First-principles data

| Crystal | Symmetry | System | Functional | Remark | E_surf [J/m²] |
|---|---|---|---|---|---|
| In5Bi | R32 | (10-10) surface, 9.9 Å film | r²SCAN | doubtful: the cells may differ in a second way, such as a distortion that only some of them made, so their differences needn't come from the stated change | 0.26 |
| (100)-oriented Mg2LaSnGe surface | No. 107 | 11.0 Å film | r²SCAN | - | 1.05 |
| (010)-oriented MnNi3Ga surface | No. 15 | 12.9 Å film | HSE | doubtful: it includes the strain energy of another functional's geometry | 1.82 |
| (010)-oriented NbFeP surface | No. 62 | 3.6 Å film | GGA-PBEsol | - | 2.92 |